{"formula": "NaAlBrCl3", "sg": "Cm, No. 8", "xc": "r²SCAN+rVV10", "magnetic moment [μB/atom]": 0.00}
{"formula": "C54 TiGe2", "sg": "Fddd, No. 70", "xc": "r²SCAN+rVV10", "magnetic moment [μB/atom]": 0.00}
{"formula": "Li2BeSi2", "sg": "I41/amd, No. 141", "xc": "DFT (r2SCAN)", "magnetic moment [μB/atom]": 0.00}
{"formula": "LiLaSnGe", "sg": "Cmcm, No. 63", "xc": "DFT (r2SCAN)", "magnetic moment [μB/atom]": 0.00}
{"formula": "LiSrH2F", "sg": "P4mm, No. 99", "xc": "DFT (r2SCAN)", "magnetic moment [μB/atom]": 0.00}
{"formula": "Tl4UO5", "sg": "I4/m, No. 87", "xc": "DFT (r2SCAN)", "magnetic moment [μB/atom]": 0.00}
{"formula": "Cs2AuCl6", "sg": "Cmmm, No. 65", "xc": "rev-vdW-DF2", "magnetic moment [μB/atom]": 0.00}
{"formula": "Cs3BiO3", "sg": "P213", "xc": "r²SCAN+rVV10", "magnetic moment [μB/atom]": 0.00}